First-principles data

Task: estimate the r²SCAN+rVV10 result for the Mo/o-Hf0.5Zr0.5O2/Mo stack in short circuit ((001)-oriented Pca2_1 film, (110)-oriented metal) (8 cation planes thick, ordered alloy, bcc Mo strained to fit the film, abrupt single-domain model, polarization counted from cubic fluorite, with 1/6 O added for each outermost cation at its top interface, polarized toward the top interface, at the interface that the polarization points away from) (remark: not checked against measurements).
Answer: areal density of contacts from the film's Zr to the electrode's Mo 13.9 per nm², shortest length of contacts from the film's Zr to the electrode's Mo 2.94 Å and mean length of contacts from the film's Zr to the electrode's Mo 3.41 Å